MgCrO4 [Cmcm] was studied in r2SCAN+rVV10, where its net spin moment equals 0.0 μB/atom.
CdBeSe2 [No. 122] was studied in Boltzmann equation in r2SCAN, where its r2SCAN BTE coherent share of κ_lat at 300 K equals 2.00 %, its max-to-min anisotropy ratio of the phonon thermal conductivity at 300 K from r²SCAN BTE calculations equals 1.22, its minimum over directions of the lattice thermal conductivity κ_l at 300 K from r2SCAN Boltzmann transport equals 6.29 W/(m K), its average frequency-normalised phonon linewidth at 300 K (Boltzmann transport, r2SCAN) equals 0.90 % and its average lattice thermal conductivity at 300 K (r2SCAN) equals 7.2 W/(m K).
the (114) D023 hafnium trialuminide surface was studied in DFT (r2SCAN), where its WF equals 4.3 eV.
Within ensemble Monte Carlo (on r2SCAN's valleys corrected by HSE06), Zn3BeS4 [R3m] is found to have a percentage fall in electron velocity from its maximum on doubling the field of 13 %, an electron peak velocity v_peak of 1.42 10⁷ cm/s, an electric field to reach 90% of the maximum electron drift velocity of 53 kV/cm, a μ_e along the field (Monte Carlo) of 430 cm² V⁻¹ s⁻¹, an ensemble-averaged electron energy at a field strength of 100 kV/cm of 0.221 eV and a mean electron velocity over the first 50 nm of travel (E = 100 kV/cm) of 1.68 10⁷ cm/s.
As measured, SnO2 (P42/mnm) has a thermal conductivity of 29 W/(m K). rutile SnO2 [P42/mnm] (temperature: 300) was studied in Boltzmann equation in PBEsol, where its average lattice thermal conductivity at 300 K from the Boltzmann transport equation (PBEsol) equals 38.27 W/(m K), its smallest principal value of the PBEsol BTE lattice thermal conductivity tensor at 300 K equals 32.43 W/(m K), its ratio of κ_ph in the most conductive direction to that in the least conductive (300 K, Boltzmann equation, PBEsol) equals 1.54, its mean relative phonon linewidth at 300 K (BTE, PBEsol) equals 0.75 % and its relative contribution of phonon coherences to the lattice thermal conductivity at 300 K (BTE, PBEsol) equals 0.42 %.
NaGaTe2 [No. 122] was studied in HSE06 with spin-orbit coupling, where its difference between the direct and fundamental band gaps (HSE06+SOC) equals 0.00 eV and its E_g(HSE06) − E_g(HSE06+SOC) equals 0.20 eV.
Within DFT (r2SCAN), the (01-18) Mn3Co4Si surface [No. 166] is found to have a surface energy σ of 2.4 J m⁻².
BiScSe3 [P21/m] was studied in r2SCAN+rVV10, where its formation energy equals -1.2 eV atom⁻¹.
Within r2SCAN+U with the gap of HSE06, with independent particles, CaFeSi4O10 [No. 130] is found to have an extinction coefficient k of the film at 248 nm of 0.01 and a refractive index n of the film at 248 nm of 1.74.
Within r2SCAN, with independent particles, antiperovskite Tm3InN is found to have an extinction coefficient k of the film at 365 nm of 2.51 and a refractive index n of the film at 365 nm of 2.07.
Within DFT (r2SCAN), DySbO4 [No. 2] is found to have a largest eigenvalue of κ_lat (r2SCAN, phonon BTE, T = 300 K) of 6.05 W/(m K).
Within DFT (r2SCAN), ErCu2Ga2 [No. 139] is found to have a formation energy of -0.5 eV atom⁻¹.
Ba2AuTaO6 [No. 11] was studied in DFT (r2SCAN), where its net spin moment equals 0.0 μB/atom.
ScAgIn2 [P4/mmm] was studied in DFT (r2SCAN), where its modulus of rigidity (G) equals 38 GPa and its elastic modulus equals 97 GPa.
CuAlGeSe4 [No. 82] was studied in HSE06, on the structure from r2SCANh, of the electrons alone, at long wavelengths, where its index of refraction calculated with HSE06 equals 2.661 and its optical birefringence from the HSE06 hybrid functional equals 0.017.
The (110) surface of SiSe2 [I-42d] was studied in r2SCAN+rVV10, where its surface energy σ equals 0.7 J m⁻².
Within r2SCAN+U, CaLaMnWO6 [No. 7] is found to have a net spin moment of 0.0 μB/atom.
Y2CTe [P63/mmc] was studied in r2SCAN+rVV10 (remark: without scattering by electrons; metallic, and in good metals electrons carry most of the heat; the lattice part leaves out scattering by electrons, so may be too high), where its lattice contribution to the thermal conductivity along a at 300 K (Boltzmann transport, r2SCAN functional) equals 6.00 W/(m K), its r2SCAN lattice thermal conductivity κ_L in the b direction at 300 K from the phonon Boltzmann equation equals 6.00 W/(m K), its κ_L along c at 300 K (r2SCAN-BTE) equals 6.70 W/(m K), its κ_L (avg., isotopically pure, 300 K, r2SCAN-BTE) equals 6.35 W/(m K) and its largest eigenvalue of κ_lat (r2SCAN, phonon BTE, T = 300 K) equals 6.70 W/(m K).
Within r2SCAN+U, Gd3CuO6 [No. 65] (remark: without LO-TO splitting) is found to have a highest-frequency Γ mode without LO–TO splitting of 628 cm-1.
Sc3Ir3Ge2B [No. 189] was studied in linear response in r2SCAN, where its r2SCAN electron-phonon coupling strength equals 0.53.
Within DFT (PBEsol), Sr4Se3 [No. 166] is found to have a theoretical band-gap energy of 0.0 eV.
Within G₀W₀@r2SCAN, rock-salt YS [Fm-3m] is found to have a G0W0 quasiparticle lifetime of electrons 2 eV above the Fermi level of 5.3 fs, an inelastic mean free path (IMFP) of 2 eV electrons from G₀W₀ of 4.4 nm, an inelastic mean free path (IMFP) of 5 eV electrons from G₀W₀ of 1.1 nm, a hot-hole lifetime at 2 eV (G0W0) of 2.8 fs and an inelastic mean free path (IMFP) of 2 eV holes from G₀W₀ of 1.9 nm.
the (100) iridium monosilicide surface [No. 198] was studied in DFT (r2SCAN), where its surface energy σ equals 1.4 J m⁻².
Measurements on Cu3VS4 (P-43m) find a density of 4 g/cm³ (sulvanite, specific gravity). sulvanite Cu3VS4 [No. 215] was studied in DFT (r2SCAN), where its density ρ equals 3.95 g/cm3, its decomposition energy ΔE_d (compound minus competing phases) equals -122 meV per atom and its cohesion energy equals 4.24 eV atom⁻¹.
germanous oxide [No. 19] was studied in DFT (r2SCAN), where its bulk modulus equals 30 GPa.
MgTiN2 [P2/c] was studied in hybrid DFT (HSE06), where its mean atomic volume equals 10 Å^3/atom.
AgIn2AsS2 [No. 119] was studied in DFT (r2SCAN), where its formation energy equals -0.5 eV atom⁻¹.
Within DFT (r2SCAN), the (001) Ca2YNbO6 surface [No. 14] is found to have a surface energy σ of 1.2 J m⁻².
Ti2InN [P63/mmc] was studied in DFT (r2SCAN), where its current spin polarization (I_maj − I_min)/(I_maj + I_min) equals 0.00 %, its lowest Drude plasma frequency in any crystal direction equals 3.22 eV, its max. eigenvalue of the ω_p tensor equals 3.39 eV, its bulk resistivity times mean free path, ρ_0λ equals 17.2 10⁻¹⁶ Ω m², its resistivity × electron MFP, best axis equals 15.2 10⁻¹⁶ Ω m² and its (ρλ)_max (worst axis) equals 18.4 10⁻¹⁶ Ω m².
SrGaTaO5 [No. 15] was studied in DFT (r2SCAN), where its modulus of rigidity (G) equals 51 GPa and its elastic modulus equals 134 GPa.
CsPN2 [No. 15] was studied in strained cells' stresses (r2SCAN), where its longitudinal elastic stiffness given to AMSET equals 66 GPa.
Within DFT (r2SCAN), sodium yttrium orthosilicate [No. 62] is found to have a density ρ of 3.70 g/cm3, a decomposition energy ΔE_d (compound minus competing phases) of -32 meV per atom and a cohesion energy of 6.24 eV atom⁻¹.